[HSE06 hybrid DFT] a-In-Ti-O (In:Ti = 5:1) containing an H_i defect (remark: a learned potential made the glass; not checked against measurements; the RPA puts such levels lower in energy; single trapped electrons weren't searched, and may be lower in hybrids): standard deviation over samples of the transition level (+1/-1, between each charge's most stable site, counting only the hydride at -1) = 0.12 eV, standard deviation over samples of the transition level (+1/-1, between each charge's most stable site) = 0.04 eV
[r2SCAN + one-dimensional multiphonon theory with HSE06 coupling] wurtzite AlN, iridium substitutional on aluminum, net spin 2 μB at charge 0 and 3 μB at charge -1 (remark: from an extrapolated curve; other routes probably dominate; such values missed their lab check badly, and real capture can be far faster): direct multiphonon capture cross-section at 300 K (hole capture at charge -1) = 7.3e-21 cm²
[harmonic transition-state theory on r2SCAN+rVV10//rev-vdW-DF2] CCCHCC* → CCHCC* + C* on Al/Cu-terminated θ-CuAl2(101) (remark: the same calculation in rev-vdW-DF2 missed its lab check on barriers; the saddle has no imaginary mode on a rigid slab; the barrier may be too low, as DFT didn't follow the whole path): log10 of the forward rate constant in s⁻¹ (200 °C) = -6.7, log10 of the forward rate constant in s⁻¹ (300 °C) = -3.2, log10 of the forward rate constant in s⁻¹ (400 °C) = -0.8
[r2SCAN+rVV10//rev-vdW-DF2] the reaction SiCl2F2* → SiClF2* + Cl* on Si-terminated Mo5Si3(110) (remark: the same calculation in rev-vdW-DF2 missed its lab check): activation barrier from the adsorbed reactant = 0.57 eV, energy of the transition state relative to the gas-phase reactant = 0.20 eV
[r2SCAN meta-GGA] amorphous Ga2O3, Ga atom (bonded to 5 O; to 6 O without the defect; 3.62 Å from the defect) at an O vacancy (charge +2; the missing O was bonded to 3 Ga; nearest metals Ga at 1.7 Å, Ga at 2.0 Å, Ga at 2.8 Å, Ga at 3.3 Å and Ga at 3.3 Å) (remark: not checked against measurements; a learned potential made the glass; includes a lasting rearrangement of the glass; without the cell's charged background, about 0.2 eV higher per unit of positive charge; with the core hole its sign may differ): initial-state Ga 1s binding-energy shift (relative to its element's mean in the defect-free film) = 0.27 eV, initial-state Ga 1s binding-energy shift (relative to the same atom without the defect) = 0.18 eV
[HSE06 hybrid DFT] tetragonal SrTiO3 [I4/mcm], Ir on Ti's site, charge +1, spin 1, about C1 symmetry, nucleus: Ti with 6 O at 1.86 to 2.11 Å, 3.99 Å from the atom with the most spin, mean of 2 alike (remark: hardly checked against measurements for such a metal; some of the distortion may be the host's own): isotropic ⁴⁷Ti hyperfine coupling a = 0.57 MHz, axial ⁴⁷Ti hyperfine coupling b (A∥ = a + 2b) = -0.03 MHz
[B3LYP-D4/C-PCM with no outer waters] monocation [Mo(C6H4O2)(H2O)4]⁺ in water solution, octahedral, quartet, ligand bound by 2 phenolic O; ligand, in any protonation state: catecholate (remark: a structure keeps a stray imaginary mode): O-H bond length of the most positive H = 0.973 Å, zero-point energy = 487.5 kJ/mol, coordination number of Mo = 6
[r2SCAN+rVV10//rev-vdW-DF2] N(CH3)2-precovered Mo(321) (3.6 N(CH3)2 per nm²) with adsorbed Al(CH3)3, 1.11 nm² cell (remark: a rough estimate, and no saddle): energy to press the molecule through the layer, relative to the gas = 0.27 eV
[LAK on r2SCAN geometries] amorphous multicomponent oxide with In, Ga and Zn cations in a mole ratio of 4:1:1, O atom (bonded to 1 In and 2 Ga at 1.84 to 2.08 Å), defect-free, quenched sample 5 (remark: such values missed their lab check; a learned potential made the glass): quadrupole coupling C_Q of ¹⁷O = 4.08 MHz
[r2SCAN+rVV10] polar orthorhombic (Pca21) HfO2 with Mg on 3.12% of the cation sites and compensating vacancies on 1.56% of the O sites, (001) film at +2% biaxial strain, one quasi-random Hf31MgO63 cell, lowest unconstrained path found for polarization reversal in 32 formula units: volume per cation site (at the transition state) = 34.17 Å³, calculated band gap (at the transition state) = 4.33 eV
[HSE06 hybrid DFT] alpha-GaN, iron substitutional on gallium neighboring a germanium substitutional on gallium, charge 0, spin 2, about C1 symmetry, nucleus: Ga with 4 N at 1.92 to 1.96 Å, 3.15 Å from the atom with the most spin, the lower in isotropic coupling's size of 2 such (remark: the isotropic part lacks core polarization): isotropic ⁶⁹Ga hyperfine coupling a = 9.69 MHz, axial ⁶⁹Ga hyperfine coupling b (A∥ = a + 2b) = 0.72 MHz
[r2SCAN meta-GGA] Hf0.5Zr0.5O2:Al (Pca2₁, 6.25% cation-site substitution, 1.56% of O sites vacant for charge balance), clamped to the polar phase's (001) plane at +1% biaxial strain, in its own lowest orientation, one quasi-random Hf15Zr15Al2O63 cell (remark: not checked against measurements): energy relative to the polar Pca21 film = -5.0 meV per formula unit
[LAK on r2SCAN geometries] amorphous gallium zinc oxide with an atomic Ga:Zn ratio of 1:5, Zn atom (bonded to 4 O; 3.71 Å from the defect) at interstitial H (charge +1; as a hydroxyl; nearest metals Ga at 2.4 Å, Zn at 2.4 Å, Zn at 2.5 Å, Ga at 2.6 Å and Zn at 2.7 Å) (remark: such values missed their lab check; a learned potential made the glass; the sign means little, as η is near 1): quadrupole coupling C_Q of ⁶⁷Zn = 16.3 MHz
[optB88-vdW on rev-vdW-DF2 geometries] uncoated RuO2(110) substrate, ordered monolayer of the amine C4H11N (R-NH2 → RNH2*, R = butyl), 2.55 molecules per nm², 1 per cell (remark: not checked against measurements; r2SCAN+rVV10's magnetism here may be an artefact; noisy by about 0.05 eV): work function of the uncoated surface = 5.75 eV
[CCSD(T)//ωB97X-D3(BJ)] gas-phase dissociative ionization e⁻ + GeMe3(OMe) → GeMe2(OMe) + CH3⁺ + 2 e⁻ (remark: not checked against measurements): thermochemical threshold energy at 0 K = 13.27 eV
[PBEsol ΔSCF on r2SCAN+rVV10 geometries] adsorbate-free CoSi2(111) cut to expose an intact Si-Co-Si sandwich layer, Ta atom (bonded to 5 F, and to Co and Si of the surface) of intact adsorbed TaF5, coverage 0.91 per nm² (remark: not checked against measurements; partly dissociated, with a bond stretched by over 18%; less sure for a transition metal in a compound): core-level Ta 4f7/2 binding-energy shift (relative to Ta bonded to 5 F in gaseous TaF5, after adding the adsorbate-free surface's work function) = -4.90 eV
[RPBE//rev-vdW-DF2] reaction Al(CH3CH(CH2)CH3)3Cl* + Ni(tmeda)Cl* → Ni(CH3CH(CH2)CH3)(tmeda)Cl* + Al(CH3CH(CH2)CH3)2Cl* on Al-terminated NiAl(100), tmeda: tetramethylethylenediamine (remark: close to its periodic image, so may depend on the cell's size; only an estimate, as no saddle converged): activation barrier from the separately adsorbed reactants = 3.48 eV
[HSE06 hybrid DFT] cubic In3AlAs4 [No. 215], niobium substitutional on aluminum, an ordered alloy: lowest stable charge = 0.00 e
[ωB97M-V//ωB97X-D3(BJ)] the gas-phase dissociative ionization e⁻ + Cr(CO)4(SMe2) → Cr(CO)4⁺ + Me2S + 2 e⁻ (remark: not checked against measurements; far from the other functionals; a ground state's spin is unsure): thermochemical threshold energy at 0 K = 7.66 eV
[r2SCAN meta-GGA] B-Nb2O5 [No. 15], boron substitutional on oxygen, on the 8f site with 2 Nb neighbours at a mean 1.94 Å: Bader charge of the B atom (defect charge +5) = 2.44 e, Bader charge of the B atom (defect charge +4) = 2.43 e
[r2SCAN with HSE06 band edges] cubic MgZn7Se8 [No. 216], molybdenum interstitial, an ordered alloy (remark: a lower state may be missing; such peaks were too low in GaN): emission peak if radiative (hole capture at charge +1) = 1.09 eV
[r2SCAN on HSE06 geometries] alpha-Al2O3, calcium substitutional on aluminum neighboring a hafnium substitutional on aluminum, charge +1, spin 1/2, about C1 symmetry, nucleus: Al with 6 O at 1.80 to 2.01 Å, 1.97 Å from the atom with the most spin: quadrupole coupling eQVzz/h of ²⁷Al = 4.58 MHz, net spin on the atom (in its Voronoi cell) = -0.007 electrons
[HSE06 hybrid DFT] hexagonal BN, magnesium substitutional on boron neighboring an oxygen substitutional on nitrogen, at the measured lattice, charge -1, spin 1/2, about Cs symmetry, nucleus: B with 3 N at 1.48 to 1.51 Å, with the most spin (remark: in a test radical the isotropic part was over 25% off the all-electron value): isotropic ¹¹B hyperfine coupling a = 79.6 MHz, axial ¹¹B hyperfine coupling b (A∥ = a + 2b) = 26.1 MHz
[ωB97M-V/SMD//B3LYP-D4] cleavage of the Ge–O bond by HF in water for the Ge(OH)3-OSiH3 cluster model of oxidized SiGe, 1 further explicit water, etchant at 1 mol/L, associative path (remark: this method missed its lab check): gas-phase electronic part of the Gibbs energy barrier at 25 °C = -32.4 kJ/mol, continuum solvation part of the Gibbs energy barrier at 25 °C = 26.4 kJ/mol, zero-point part of the Gibbs energy barrier at 25 °C = 3.5 kJ/mol, thermal enthalpy part of the Gibbs energy barrier at 25 °C = -2.3 kJ/mol, entropic (-TΔS) part of the Gibbs energy barrier at 25 °C = 49.7 kJ/mol
[HSE06 ΔSCF] amorphous InGaZn4O7 capped with amorphous Al2O3, O atom (bonded to 2 Al at 1.85 to 1.98 Å and 2 Zn at 2.03 to 2.05 Å; 2.2 Å from the defect's centre; 0.3 Å into the amorphous Al2O3 from the interface) at an O vacancy (charge +2; 0.1 Å into the amorphous Al2O3 from the interface) in a stack (remark: atoms' shifts narrowly missed their lab check; one small model of the interface; includes a wider rearrangement of the stack): core-level O 1s binding-energy shift (relative to the same atom without the defect) = 1.00 eV
[rev-vdW-DF2//r2SCAN+rVV10] bare monoclinic HfO2(-111), reaction SiH(NMe2)3 → SiH(NMe2)2* + NMe2* (dissociative adsorption), 1.31 nm² cell (remark: not checked against measurements): adsorption energy before reaction (negative if bound) = -1.53 eV, reaction energy (from the separated reactants to the product) = -1.68 eV, reaction energy (from the separated reactants to the product, at the best site found) = -2.29 eV
[LAK on r2SCAN geometries] amorphous indium zinc oxide with an atomic In:Zn ratio of 1:2, Zn atom (bonded to 5 O; 2.62 Å from the defect) at interstitial H (charge +1; as a hydroxyl; nearest metals Zn at 2.5 Å, In at 2.6 Å, Zn at 2.6 Å, Zn at 2.6 Å and In at 3.0 Å) (remark: such values missed their lab check; a learned potential made the glass; includes a lasting rearrangement of the glass): quadrupole coupling C_Q of ⁶⁷Zn = 16.8 MHz
[HISS] Cl interstitial in amorphous In-Ga-Zn-O (In:Ga:Zn = 2:1:2) (remark: a learned potential made the glass; not checked against measurements; a lower hop is often missed; one hop doesn't show how mobile it is): standard deviation over sites of the lowest single-hop barrier (charge -1, Cl moves to another place) = 0.39 eV
[LAK on r2SCAN geometries] amorphous indium zinc oxide with an atomic In:Zn ratio of 1:1, O atom (bonded to 2 In and 2 Zn; 3.38 Å from the defect) at an O vacancy with one H 2.3 Å away (charge -1; as H on metal; the missing O was bonded to 1 In and 3 Zn; the metals nearest to the vacant site are In at 1.5 Å, Zn at 1.7 Å, Zn at 1.9 Å, Zn at 2.4 Å and Zn at 3.4 Å) (remark: such values missed their lab check; a learned potential made the glass; it may ionize in a larger cell; metals trap two of the electrons, and in HSE06 such forms are almost never as stable as charge +1): quadrupole coupling C_Q of ¹⁷O = 2.55 MHz
[HSE06-D3(BJ)//r2SCAN+rVV10] LaF3(0001) facet, ligand transfer F* + HfCl4 → Cl* + HfFCl3, which hands Cl to a top La atom (originally bonded to 9 F), 1.33 nm² cell (remark: r2SCAN+rVV10 missed its lab check on barriers; a higher saddle may lie on the way; a lower path may exist): activation barrier (from the adsorbed state) = 0.48 eV, transition-state energy (relative to the separated reactants) = -1.63 eV, reverse barrier (from the adsorbed products) = 0.64 eV, overall barrier (largest rise from any state to a later one, desorption included) = 1.85 eV
[rev-vdW-DF2] a-InGaZnO4 (6.9 OH/nm²), band of the antisymmetric C-H stretch of CH3 bonded to C (4 modes per cell) at the reacting site after the step O-AlMe(OiPr)* + H2O → O-Al(OH)(OiPr)* + CH4 (earlier: AlMe2(OiPr) monomer binds at O-H and loses Me as CH4), 1.2 nm² cell (remark: such values missed their lab check in r2SCAN+rVV10; one small patch, and a learned potential made the glass; the product may have lower forms): harmonic wavenumber (intensity-weighted mean) = 3008 cm-1
[r2SCAN meta-GGA] TaSi2 [P6222], Sc migration by the vacancy mechanism, on Ta's site, paired with a vacancy of Ta (remark: this method missed its lab check; an upper bound): activation energy of diffusion at a fixed vacancy concentration = 5.72 eV